* AgSb2F12 in P-1: BEEF-vdW ΔEf -2.12 eV atom⁻¹